Compound  Symmetry  Method  Result
orthorhombic Y4AsTe3  Cmmm  r2SCAN+rVV10  interband ε2 at 0.5 eV 31; interband ε2 at 0.75 eV 18; interband ε2 at 1 eV 21; interband ε2 at 1.25 eV 10; interband ε2 at 1.5 eV 5.8; interband ε2 at 2 eV 3.7
monoclinic Au5Pt2Ba12  C2/m  r2SCAN  ΔEf -0.62 eV atom⁻¹
AlPSe4  I222  r2SCAN+rVV10  hole effective mass along b 1.2 m₀; hole effective mass along a 1.6 m₀; effective hole mass along the crystallographic c axis 2.2 m₀
Ag2PdCl6  Pnnm  r2SCAN  average Ag Bader charge 0.71 e; average Pd Bader charge 1.00 e; average Cl Bader charge -0.40 e
hexagonal AlY4N3  P6_3/mmc  r2SCAN  C11 237 GPa; C12 69.0 GPa; C13 58.8 GPa; C33 231 GPa; C44 78.4 GPa
tetragonal Ir4RhSc5  P4/mmm  r2SCAN  R(450 nm) 31 %; R(550 nm) 54 %; R(633 nm) 65 %; R(650 nm) 67 %
rhombohedral RuV8Nb3  R3m  r2SCAN  average volume of niobium atoms by Bader partitioning 16.5 Å3; average volume of vanadium atoms by Bader partitioning 13.1 Å3; average volume of ruthenium atoms by Bader partitioning 21.5 Å3
tetragonal Ga3CuNi4  P4/mmm  r2SCAN  average Ni Bader charge -0.26 e; average Cu Bader charge 0.00 e; average Ga Bader charge 0.34 e
trigonal ZrHfCS  P-3m1  r2SCAN  ε′(633 nm) -1.4; imaginary relative permittivity (2nk) at 633 nm 11
La3C2I3  C2221  r2SCAN+rVV10  distance to the convex hull 0.0 meV atom⁻¹; cohesive energy per atom 5.32 eV atom⁻¹; D_calc 5.75 g/cm3; ΔHf (incl. SOC) -1.251 eV atom⁻¹
FeIr4Al5  P4/mmm  r2SCAN  ε′(633 nm) 2.8; imaginary relative permittivity (2nk) at 633 nm 15
cubic Sn4Ir4Sr3  I-43m  r2SCAN  average volume of strontium atoms by Bader partitioning 20.2 Å3; average volume of iridium atoms by Bader partitioning 25.5 Å3; average volume of tin atoms by Bader partitioning 26.1 Å3
orthorhombic AlAu4Cu  Cmmm  r2SCAN  volume 17.1 Å³/atom
tetragonal Au5Ca2Si  I4mm  r2SCAN  Ca 3d projected DOS at the Fermi level (states/eV per Ca atom) 0.23; Au 5d projected DOS at the Fermi level (states/eV per Au atom) 0.062; Si 3p projected DOS at the Fermi level (states/eV per Si atom) 0.35
CrCoGe  Pnma  r2SCAN  distance to the convex hull 0.0 meV atom⁻¹; cohesive energy per atom 4.16 eV atom⁻¹; D_calc 7.79 g/cm3
tetragonal PtPd12Mn3  P4/mmm  r2SCAN  worst-axis resistivity scaling figure of merit ρ0 × λ 13.2 ×10⁻¹⁶ Ω m²; transport spin polarization 42 %
orthorhombic LiSbO3  Pnna  r2SCAN  C44 87.6 GPa; C55 80.1 GPa; C66 49.2 GPa
TlCuInF6  Imma  HSE06  calculated band gap Eg 4.19 eV
monoclinic Rb2N2F  C2/m  r2SCAN  calculated band gap Eg 0.24 eV
tetragonal Mn4Ta3Hf  P4/mmm  r2SCAN  net magnetic moment μ 0.03 Bohr magnetons per atom
cubic perovskite MnSrO3  -  r2SCAN+U  strontium electric field gradient (Vzz) 0.00 ×10²¹ V/m²; manganese electric field gradient (Vzz) 0.00 ×10²¹ V/m²; oxygen electric field gradient (Vzz) 12.7 ×10²¹ V/m²; EFG asymmetry parameter η at the O site 0.00; abs(CQ) for O 7.88 MHz; maximum oxygen nuclear quadrupole resonance (NQR) frequency 2.36 MHz
orthorhombic Sn4Mg4Ca3  Immm  r2SCAN  ε′(633 nm) 26; imaginary relative permittivity (2nk) at 633 nm 27
orthorhombic InZn2MgSr  Imm2  r2SCAN  interband ε2 at 0.5 eV 49; interband ε2 at 0.75 eV 29; interband ε2 at 1 eV 17; interband ε2 at 1.25 eV 14; interband ε2 at 1.5 eV 15; interband ε2 at 2 eV 18
cubic ordered ZnTe0.125Se0.875  F-43m  r2SCAN  3d orbital population per Zn atom (occupied states) 10; DOS-weighted average of E − E_VBM over occupied Zn 3d states -6.58 eV; 5s orbital population per Te atom (occupied states) 1.9; DOS-weighted average of E − E_VBM over occupied Te 5s states -10.90 eV; 5p orbital population per Te atom (occupied states) 5.1; DOS-weighted average of E − E_VBM over occupied Te 5p states -2.06 eV